At the r2SCAN+rVV10 level, WB₄(10-10) in No. 194 shows a surface energy of 3.3 J/m2.
According to r2SCAN+rVV10, Ga₅As₃Te₃(13-1) in No. 8 has a surface energy of 0.7 J/m2.
According to r²SCAN, the (001) surface of Pt5Cd in P4/mmm has a surface energy of 1.5 J/m2.
According to r²SCAN, InSrBaSbO₆(211) in No. 216 has a surface energy of 1.5 J/m2.
At the r2SCAN+rVV10 level, MoSi2-type PdZr₂(107) in No. 139 shows a surface energy of 2.0 J/m2.
At the r²SCAN level, Al₁₀MgO₁₆(010) in No. 8 shows a surface energy of 1.9 J/m2.
At the r²SCAN level, ordered HgSe₀.₂₅S₀.₇₅(010) in No. 5 shows a surface energy of 0.2 J/m2.
At the r²SCAN level, Heusler InZrCu₂(100) shows a surface energy of 1.7 J/m2.
At the r²SCAN level, the (20-21) surface of Sr3Ga3Ge2TaO14 in P321 shows a surface energy of 1.2 J/m2.
At the r²SCAN level, ReSr₂N₃(100) in No. 15 shows a surface energy of 0.5 J/m2.
According to r²SCAN, Zn₄Mg₆La(10-10) in No. 187 has a surface energy of 1.0 J/m2.
According to r²SCAN, Ag₁₇Pt₉Ge(10-14) in No. 160 has a surface energy of 1.3 J/m2.
At the r2SCAN+rVV10 level, Ga₄HgSb₄Te(010) in No. 8 shows a surface energy of 0.6 J/m2.
According to r²SCAN, Zr₆N₅(10-1) in No. 12 has a surface energy of 1.6 J/m2.
At the r²SCAN level, II-Nb₂Ni₄O₉(100) shows a surface energy of 1.2 J/m2.
According to r²SCAN, the (10-11) surface of La5Si3O13 in P63/m has a surface energy of 0.8 J/m2.